First-principles data

We ran r2SCAN on fcc Cu Σ5 (210)[001] symmetric tilt grain boundary with Ag segregant (sitting substitutionally on Cu positions, solute excess counted as 3.5 solute atoms per nm²) and found that its closest Ag-Cu approach is 2.68 Å, its Bader charge qB of the Ag impurity is -0.10 e and its expansion normal to the boundary relative to the clean boundary is 0.18 Å.